Calculated properties

HSE06 run on NaLaMgH6 in P3, No. 143 finished: calculated lowest direct bandgap = 4.39 eV, calculated band gap in the presence of spin-orbit coupling = 4.11 eV
r2SCAN run on Sr4PtO6 in R-3c, No. 167 finished: m_e* in the ab plane = 3.4 m0, electron m* (∥ c) = 3.1 m0